4H-SiC [P6<sub>3</sub>mc], complex of vanadium replacing Si and a Si-on-C antisite, 4H polytype, q = +2, S = 1/2, C(h)–Si(h) pair, ≈Cs point group / r²SCAN on HSE06 geometries / net spin on all the C atoms 0.12 electrons / net spin on all the Si atoms 0.05 electrons / net spin on all the V atoms 0.84 electrons